Calculated properties

an N dangling bond (backed by two Si) near the interface of Si3N4 on the polar faces of GaN (2.7 Å into the amorphous Si3N4 from interface 1, the Ga face, (0001), of GaN against Si3N4, total charge 0, reaction: N• + H2 → N-H + H) was studied in r²SCAN (remark: one path at one site in one model; the released atom ends up bonded, not free; only H's modes are counted; not checked against measurements), where its forward-barrier shift from zero-point motion with hydrogen equals -0.095 eV, its ZPE(TS) − ZPE(initial state), D isotope equals -0.067 eV, its ZPE correction to the reverse activation energy (H) equals -0.192 eV, its change in reverse barrier height due to zero-point energy, D case equals -0.136 eV, its zero-point energy contribution to ΔE of reaction, with hydrogen equals 0.097 eV and its zero-point energy contribution to ΔE of reaction, with deuterium equals 0.069 eV. a regular Si-Si bond near the interface of Si4O5N2 on Si(001) (0.1 Å into the amorphous Si4O5N2 from interface 2, total charge 0, reaction: Si-Si + HF → Si-F + H-Si) was studied in r²SCAN (remark: one path at one site in one model; the reactants have a lower arrangement; only H's modes are counted; not checked against measurements), where its forward-barrier shift from zero-point motion with hydrogen equals -0.148 eV, its ZPE(TS) − ZPE(initial state), D isotope equals -0.104 eV, its ZPE correction to the reverse activation energy (H) equals -0.103 eV, its change in reverse barrier height due to zero-point energy, D case equals -0.073 eV, its zero-point energy contribution to ΔE of reaction, with hydrogen equals -0.045 eV and its zero-point energy contribution to ΔE of reaction, with deuterium equals -0.032 eV.